{"formula": "NSe", "sg": "C2/c", "case": "at a pressure of 0.5 GPa", "xc": "r2SCAN+D3(BJ)", "calculated direct gap E_g,dir [eV]": 2.061}
{"formula": "Ti₂Te", "sg": "P6₃/mmc", "xc": "HSE06 hybrid DFT", "atomic volume [A^3/atom]": 19.7}